Computed values

| Crystal | Symmetry | Case | measured | Theory | Remark | Result |
|---|---|---|---|---|---|---|
| SnLa3LiTe3 | Pm-3m, no. 221 | (110)-oriented surface | - | r²SCAN+rVV10 | - | surface energy 0.78 J/m2 |
| Mo3Sb6As | I4/mmm, no. 139 | - | - | HSE06 hybrid DFT | - | calculated band gap 0.00 eV |
| Ti3Mn3AlSi2 | P-62m | - | - | r2SCAN meta-GGA | - | bulk modulus 120 GPa |
| Zn3Y2 | Cmcm, no. 63 | - | - | r2SCAN meta-GGA | the magnetic order is undecided | largest atomic moment 0.16 μB; magnetisation 0.05 T; size of the spin polarisation at Fermi level 21 %; lead of parallel spins over the best other order 3 meV per magnetic atom |
| Zr2MgLi2N4 | R-3m, no. 166 | - | - | r2SCAN meta-GGA | - | density 4.77 g/cm³; energy above competing phases 9 meV/atom; cohesive energy 5.37 eV/atom |
| Sc2Ti3Si4 | Pnma | - | - | r2SCAN meta-GGA | - | mean energy of a set of vacancies 2.33 eV |
| In7Cu8BaO15F | Cm, no. 8 | - | - | HSE06 hybrid DFT | - | density 6.11 g/cm³; energy above competing phases 79 meV/atom |
| Ce2O2S | P-3m1 | - | formation enthalpy -430 kcal/mol (298 K) | r²SCAN+rVV10 | - | formation energy -3.40 eV/atom |
| calcium scandate (CaSc2O4) | Cmcm, no. 63 | - | - | r2SCAN meta-GGA | - | bulk modulus 162 GPa |
| Mg8Ca3BaN8 | C2/m, no. 12 | - | - | r2SCAN meta-GGA | - | magnetic moment 0.00 μB/atom |
| Zn2Ir4NiMg | Pmn21, no. 31 | - | - | r2SCAN meta-GGA | - | formation energy -0.20 eV/atom |
| LaO2H2F | P21/m, no. 11 | - | - | r2SCAN meta-GGA | - | magnetic moment 0.00 μB/atom |
| Ru2AcGe2 | P4/nmm, no. 129 | (103)-oriented surface | - | r2SCAN meta-GGA | - | surface energy 1.29 J/m2 |
| yttrium metaborate (YB3O6) | P21, no. 4 | - | - | r2SCAN meta-GGA | - | shear modulus 91 GPa; Young's modulus 228 GPa |
| Al2MgGeN4 | P21, no. 4 | - | - | r2SCAN meta-GGA | - | density 3.89 g/cm³; cohesive energy 5.14 eV/atom |
| Tm2BaSe4 | Pnma, no. 62 | - | - | r²SCAN+rVV10 | - | bulk modulus 60 GPa |
| KLiTlMgSbSe4 | R3m | - | - | r²SCAN+rVV10 | - | formation energy -0.97 eV/atom |
| ZrTlCsF8 | C2/c, no. 15 | - | - | HSE06 hybrid DFT | - | magnetic moment 0.00 μB/atom |
| ScAsS | P4/nmm | (001) surface | - | r2SCAN meta-GGA | - | surface energy 0.59 J/m2 |
| rhombohedral K2Sn2O3 | R-3m | - | - | the study of doping limits (r²SCAN+rVV10, against HSE06's band edges) | - | n-type doping limit below the conduction-band bottom -0.02 eV; p-type doping limit above the valence-band top -0.74 eV |
| LaSc12Zr3N16 | I4/mmm | - | - | r2SCAN meta-GGA | - | magnetic moment 0.00 μB/atom |
| Ba20CsO20 | Cmmm, no. 65 | - | - | r²SCAN+rVV10 | - | volume 23.1 Å³/atom |
| Hf3TaNi4InSn3 | P-4m2 | neutral Ni vacancy | - | r2SCAN meta-GGA | - | change of the net moment by a vacancy 0.00 μB |
| CoFeWTaGeSi | P1, no. 1 | - | - | r2SCAN meta-GGA | - | magnetic moment 0.00 μB/atom |